Ra2AgO3 (P-1) by r2SCAN -> first-stage gravimetric O$_{2}$ release capacity 2.6 %
SrCrO$_{4}$ (No. 88) by r2SCAN -> first-stage gravimetric O$_{2}$ release capacity 6.5 %
Ag$_{2}$P$_{2}$O$_{7}$ (No. 12) by r2SCAN -> first-stage gravimetric O$_{2}$ release capacity 4.1 %
AgSO$_{4}$ (No. 15) by r2SCAN -> first-stage gravimetric O$_{2}$ release capacity 3.9 %
Ba$_{2}$BiNbO$_{6}$ (No. 148) by r2SCAN -> first-stage gravimetric O$_{2}$ release capacity 1.2 %
double perovskite Ba$_{2}$YBiO$_{6}$ (No. 225) by r2SCAN -> first-stage gravimetric O$_{2}$ release capacity 2.4 %
NaGdAg$_{6}$O$_{8}$ (No. 200) by r2SCAN -> first-stage gravimetric O$_{2}$ release capacity 1.9 %
Ca$_{4}$BiO(BO$_{3}$)$_{3}$ (No. 8) by r2SCAN -> first-stage gravimetric O$_{2}$ release capacity 2.6 %
ordered Rb$_{0.5}$Na$_{0.5}$O (No. 194) by r2SCAN -> first-stage gravimetric O$_{2}$ release capacity 5.7 %